Simulation summary

Compound, Symmetry, Case, Functional, Remark, Result
Zr2Zn3Ga3, Pmmm, -, HSE, -, "near-Fermi-level density of states (DOS, window half-width ≈ 0.4 eV) 0.217 states/eV per atom"
Al2O4Sn, Ama2, "point defect V_O^0 (site 1 of 3), 42-atom simulation cell", HSE, -, calculated width of the largest electronic gap close to EF 3.368 eV; calculated energy separation between the highest filled and lowest empty states 3.368 eV
Cu2Al, P-3m1, "(11-20) surface, 8.2 Å film", PBEsol+D3(BJ), -, workfunction 4.7 eV
Zr3Ir2NiZnAl2, Cm, "Ta substituting for Zr (site 1 of 2), 1 in 9", MS-B86bl, doubtful: it includes the strain energy of another functional's geometry, energy of substitution 0.9 eV
N6YZr5, C2/m, "point defect H_i^0, 36-atom simulation cell", SG4, -, "near-Fermi-level density of states (DOS, window half-width ≈ 0.4 eV) 0.301 states/eV per atom"
PdIn, Pm-3m, -, r²SCAN, -, cell volume per atom 17 A^3/atom
Al12NbTaTi2, P4/mmm, "point defect Hg_Al (next to 8 Al and 4 Nb), 2.08% Hg-doped", r2SCAN+SOC, -, "near-Fermi-level density of states (DOS, window half-width ≈ 0.4 eV) 0.309 states/eV per atom"
Al2AuMg8, Immm, "(001) surface, 7.1 Å thick", MACE-MPA-0 (machine-learned potential), -, surface energy γ 0.7 J/m2
Ga5SnTi4, P4/m, "(110) surface, 17.9 Å thick", r²SCAN, -, workfunction 3.6 eV
NbRu6Ta2Ti3, P-3m1, "point defect Zr_Ta, 1 in every 8 substituted", GGA-PBEsol, -, energy of substitution -0.5 eV
BaVNiP2, I-4m2, "(100) surface, 7.7 Å film", HSE, -, maximum local spin moment 1.845 Bohr magnetons
tetragonal O3SrTi, -, "point defect F_O (6-fold site), 4.17% F-doped", HSE, doubtful, M_tot per cell 0.500 Bohr magnetons; maximum local spin moment 0.069 Bohr magnetons